When an O atom (neighbours Ga at 1.89 Å (which has 5 O), Zn at 2.02 Å (4 O), In at 2.04 Å (5 O)) in amorphous InGaZnO4 of low density (5.53 g/cm³) (defect-free, quenched sample 7) is calculated with r2SCAN (remark: not checked against measurements; a learned potential made the glass), the initial-state O 1s core-level binding energy shift relative to the O average in the defect-free film is -0.03 eV.